Computed values

- α-cristobalite SiO2(101) with a surface NH2 density of 4.9 nm⁻², etch step (*O)2SiF2 + HF(g) → (*O)SiF3 + *OH (HF breaking the Si-O back bond; once the site has reacted with 1 HF), supercell cross-section 1.63 nm²: transition-state theory on RPBE//r²SCAN+rVV10 (remark: r2SCAN+rVV10 missed its lab check on barriers; the surface is metastable, as it has a lower form) log10 of the forward rate per vacant site (s⁻¹) from the gas at a reactant partial pressure of 1 Torr and 25 °C -19.6, log10 of the forward rate per vacant site (s⁻¹) from the gas at a reactant partial pressure of 1 Torr and 250 °C -10.5, log10 of the forward rate per vacant site (s⁻¹) from the gas at a reactant partial pressure of 1 Torr and 600 °C -5.5, log10 of the rate constant in s⁻¹ for reaction from the adsorbed state at 25 °C -13.6, log10 of the rate constant in s⁻¹ for reaction from the adsorbed state at 250 °C -2.6